Within r2SCAN + SOC + a Boltzmann size-effect model, In2LiPd (space group Fm-3m, no. 225) (single-crystalline, specularity parameter p = 0, average over crystal orientations) (remark: not checked against measurements; its bulk resistivity comes from a calculation that missed its lab check) is found to have a ρ_film (5 nm, 295 K) of 21.7 μΩ-cm, a ρ_film (10 nm, 295 K) of 15.9 μΩ-cm, a ρ_film (20 nm, 295 K) of 12.8 μΩ-cm and a ρ_film (50 nm, 295 K) of 10.9 μΩ-cm. CuNiSb2 (space group P-3m1, no. 164) ((10-11) single crystal, transport along [-12-10], fully diffuse surface scattering (p = 0)) was studied in r2SCAN + a Boltzmann size-effect model (remark: not checked against measurements; its bulk resistivity comes from a calculation that missed its lab check), where its ρ_film (5 nm, 295 K) equals 16.0 μΩ-cm, its ρ_film (10 nm, 295 K) equals 12.1 μΩ-cm and its ρ_film (20 nm, 295 K) equals 9.98 μΩ-cm. LuOs2Si2 (space group I4/mmm, no. 139) (single-crystalline, specularity parameter p = 0, average over crystal orientations) was studied in r2SCAN + SOC + a Boltzmann size-effect model (remark: not checked against measurements; its bulk resistivity comes from a calculation that missed its lab check), where its ρ_film (5 nm, 295 K) equals 38.0 μΩ-cm, its ρ_film (10 nm, 295 K) equals 31.5 μΩ-cm, its ρ_film (20 nm, 295 K) equals 28.3 μΩ-cm and its ρ_film (50 nm, 295 K) equals 26.5 μΩ-cm. CrB-type scandium monosilicide (space group Cmcm, no. 63) (monocrystalline with (011) top facet, current flow in the plane of that facet and normal to [100], zero surface specularity) was studied in r2SCAN + a Boltzmann size-effect model (remark: not checked against measurements; its bulk resistivity comes from a calculation that missed its lab check), where its ρ_film (5 nm, 295 K) equals 73.3 μΩ-cm, its ρ_film (10 nm, 295 K) equals 49.7 μΩ-cm and its ρ_film (20 nm, 295 K) equals 37.9 μΩ-cm. Within PBEsol + a Boltzmann size-effect model, B19 MoRh ((110) single crystal, transport along [001], fully diffuse surface scattering (p = 0)) (remark: not checked against measurements; its bulk resistivity comes from a calculation that missed its lab check; the lattice has imaginary phonons at 295 K in one or more functionals) is found to have a ρ_film (5 nm, 295 K) of 18.5 μΩ-cm, a ρ_film (10 nm, 295 K) of 14.7 μΩ-cm and a ρ_film (20 nm, 295 K) of 12.8 μΩ-cm. beta1-NiZn (space group P4/mmm) ((001) top surface, current in that plane and perpendicular to [100], single crystal with fully diffuse surfaces) was studied in r2SCAN + a Boltzmann size-effect model (remark: not checked against measurements; its bulk resistivity comes from a calculation that missed its lab check), where its ρ_film (5 nm, 295 K) equals 28.7 μΩ-cm, its ρ_film (10 nm, 295 K) equals 17.1 μΩ-cm and its ρ_film (20 nm, 295 K) equals 10.9 μΩ-cm. ScPd (space group Pm-3m) ((110) top surface, current along [001], single crystal with fully diffuse surfaces) was studied in r2SCAN + a Boltzmann size-effect model (remark: not checked against measurements; its bulk resistivity comes from a calculation that missed its lab check), where its ρ_film (5 nm, 295 K) equals 15.5 μΩ-cm, its ρ_film (10 nm, 295 K) equals 12.9 μΩ-cm and its ρ_film (20 nm, 295 K) equals 11.5 μΩ-cm. body-centered cubic niobium (single-crystalline, specularity parameter p = 0, average over crystal orientations) was studied in PBEsol + a Boltzmann size-effect model, where its ρ_film (5 nm, 295 K) equals 19.6 μΩ-cm, its ρ_film (10 nm, 295 K) equals 17.6 μΩ-cm, its ρ_film (20 nm, 295 K) equals 16.7 μΩ-cm and its ρ_film (50 nm, 295 K) equals 16.1 μΩ-cm. AuCd-type MoPt (single-crystalline, specularity parameter p = 0, average over crystal orientations) was studied in PBEsol + a Boltzmann size-effect model (remark: not checked against measurements; its bulk resistivity comes from a calculation that missed its lab check), where its ρ_film (5 nm, 295 K) equals 35.6 μΩ-cm, its ρ_film (10 nm, 295 K) equals 29.4 μΩ-cm, its ρ_film (20 nm, 295 K) equals 26.3 μΩ-cm and its ρ_film (50 nm, 295 K) equals 24.5 μΩ-cm. B20 PtAl (space group P213) ((110) top surface, current along [001], single crystal with fully diffuse surfaces) was studied in r2SCAN + a Boltzmann size-effect model (remark: not checked against measurements; its bulk resistivity comes from a calculation that missed its lab check; leaves out conduction by topological surface states), where its ρ_film (5 nm, 295 K) equals 52.2 μΩ-cm, its ρ_film (10 nm, 295 K) equals 39.2 μΩ-cm and its ρ_film (20 nm, 295 K) equals 31.5 μΩ-cm. Within PBEsol + a Boltzmann size-effect model, 9R lithium (space group R-3m, no. 166) (single-crystalline, specularity parameter p = 0, average over crystal orientations) is found to have a ρ_film (5 nm, 295 K) of 19.3 μΩ-cm, a ρ_film (10 nm, 295 K) of 14.8 μΩ-cm, a ρ_film (20 nm, 295 K) of 12.3 μΩ-cm and a ρ_film (50 nm, 295 K) of 10.9 μΩ-cm. Within RPBE + a Boltzmann size-effect model, L21 AlNi2Zr ((001) single crystal, transport along [110], fully diffuse surface scattering (p = 0)) (remark: not checked against measurements; its bulk resistivity comes from a calculation that missed its lab check; the lattice has imaginary phonons at 295 K in one or more functionals) is found to have a ρ_film (5 nm, 295 K) of 64.2 μΩ-cm, a ρ_film (10 nm, 295 K) of 61.7 μΩ-cm and a ρ_film (20 nm, 295 K) of 60.5 μΩ-cm. Within r2SCAN + a Boltzmann size-effect model, FeSi-type AlPd (monocrystalline with (001) top facet, current flow in the plane of that facet and normal to [100], zero surface specularity) (remark: not checked against measurements; its bulk resistivity comes from a calculation that missed its lab check; leaves out conduction by topological surface states) is found to have a ρ_film (5 nm, 295 K) of 31.3 μΩ-cm, a ρ_film (10 nm, 295 K) of 23.3 μΩ-cm and a ρ_film (20 nm, 295 K) of 18.4 μΩ-cm. Within r2SCAN + a Boltzmann size-effect model, rock-salt NbC (space group Fm-3m) ((001) top surface, current in that plane and perpendicular to [110], single crystal with fully diffuse surfaces) (remark: not checked against measurements; its bulk resistivity comes from a calculation that missed its lab check) is found to have a ρ_film (5 nm, 295 K) of 28.7 μΩ-cm, a ρ_film (10 nm, 295 K) of 26.6 μΩ-cm and a ρ_film (20 nm, 295 K) of 25.6 μΩ-cm. Within r2SCAN + a Boltzmann size-effect model, LiIrAl2 (space group Fm-3m) (averaged over orientations, single crystal with fully diffuse surfaces) (remark: not checked against measurements; its bulk resistivity comes from a calculation that missed its lab check) is found to have a ρ_film (5 nm, 295 K) of 18.1 μΩ-cm, a ρ_film (10 nm, 295 K) of 14.0 μΩ-cm, a ρ_film (20 nm, 295 K) of 11.8 μΩ-cm and a ρ_film (50 nm, 295 K) of 10.5 μΩ-cm. Al2NiSc (space group Cmcm, no. 63) ((111) single crystal, transport along [1-10], fully diffuse surface scattering (p = 0)) was studied in r2SCAN + a Boltzmann size-effect model (remark: not checked against measurements; its bulk resistivity comes from a calculation that missed its lab check), where its ρ_film (5 nm, 295 K) equals 36.3 μΩ-cm, its ρ_film (10 nm, 295 K) equals 27.9 μΩ-cm and its ρ_film (20 nm, 295 K) equals 23.6 μΩ-cm. Within r2SCAN + a Boltzmann size-effect model, AlNbRu2 (space group Fm-3m, no. 225) ((111) single crystal, transport along [10-1], fully diffuse surface scattering (p = 0)) (remark: not checked against measurements; its bulk resistivity comes from a calculation that missed its lab check; it has a gap in HSE06, so may be no metal) is found to have a ρ_film (5 nm, 295 K) of 279 μΩ-cm, a ρ_film (10 nm, 295 K) of 175 μΩ-cm and a ρ_film (20 nm, 295 K) of 117 μΩ-cm. cubic Laves phase Mo2Zr (single-crystalline, specularity parameter p = 0, average over crystal orientations) was studied in RPBE + a Boltzmann size-effect model (remark: not checked against measurements; its bulk resistivity comes from a calculation that missed its lab check), where its ρ_film (5 nm, 295 K) equals 25.0 μΩ-cm, its ρ_film (10 nm, 295 K) equals 19.4 μΩ-cm, its ρ_film (20 nm, 295 K) equals 16.4 μΩ-cm and its ρ_film (50 nm, 295 K) equals 14.6 μΩ-cm. θ-CuGa2 (single-crystalline, specularity parameter p = 0, average over crystal orientations) was studied in PBEsol + a Boltzmann size-effect model (remark: not checked against measurements; its bulk resistivity comes from a calculation that missed its lab check), where its ρ_film (5 nm, 295 K) equals 16.4 μΩ-cm, its ρ_film (10 nm, 295 K) equals 11.9 μΩ-cm, its ρ_film (20 nm, 295 K) equals 9.44 μΩ-cm and its ρ_film (50 nm, 295 K) equals 7.93 μΩ-cm. Au2Ga2In (space group P6_3/mmc, no. 194) (monocrystalline with (0001) top facet, current flow in the plane of that facet and normal to [11-20], zero surface specularity) was studied in r2SCAN + a Boltzmann size-effect model (remark: not checked against measurements; its bulk resistivity comes from a calculation that missed its lab check), where its ρ_film (5 nm, 295 K) equals 18.3 μΩ-cm, its ρ_film (10 nm, 295 K) equals 13.9 μΩ-cm and its ρ_film (20 nm, 295 K) equals 11.6 μΩ-cm. Within PBEsol + a Boltzmann size-effect model, LiPt (space group P-6m2, no. 187) (single-crystalline, specularity parameter p = 0, average over crystal orientations) (remark: not checked against measurements; its bulk resistivity comes from a calculation that missed its lab check) is found to have a ρ_film (5 nm, 295 K) of 20.3 μΩ-cm, a ρ_film (10 nm, 295 K) of 13.7 μΩ-cm, a ρ_film (20 nm, 295 K) of 10.0 μΩ-cm and a ρ_film (50 nm, 295 K) of 7.64 μΩ-cm. Within r2SCAN + SOC + a Boltzmann size-effect model, tetragonal pentamolybdenum trisilicide (space group I4/mcm, no. 140) (single-crystalline, specularity parameter p = 0, average over crystal orientations) (remark: not checked against measurements; its bulk resistivity comes from a calculation that missed its lab check) is found to have a ρ_film (5 nm, 295 K) of 60.1 μΩ-cm, a ρ_film (10 nm, 295 K) of 51.8 μΩ-cm, a ρ_film (20 nm, 295 K) of 47.7 μΩ-cm and a ρ_film (50 nm, 295 K) of 45.5 μΩ-cm. Within r2SCAN + a Boltzmann size-effect model, filled Re3B-type NPV3 (monocrystalline with (010) top facet, current flow in the plane of that facet and normal to [100], zero surface specularity) (remark: not checked against measurements; its bulk resistivity comes from a calculation that missed its lab check; the mean free path is too short for Boltzmann transport to be reliable) is found to have a ρ_film (5 nm, 295 K) of 58.3 μΩ-cm, a ρ_film (10 nm, 295 K) of 54.8 μΩ-cm and a ρ_film (20 nm, 295 K) of 53.2 μΩ-cm. B2 ScRu (space group Pm-3m) (averaged over orientations, single crystal with fully diffuse surfaces) was studied in r2SCAN + a Boltzmann size-effect model (remark: not checked against measurements; its bulk resistivity comes from a calculation that missed its lab check), where its ρ_film (5 nm, 295 K) equals 13.9 μΩ-cm, its ρ_film (10 nm, 295 K) equals 10.3 μΩ-cm, its ρ_film (20 nm, 295 K) equals 8.44 μΩ-cm and its ρ_film (50 nm, 295 K) equals 7.34 μΩ-cm.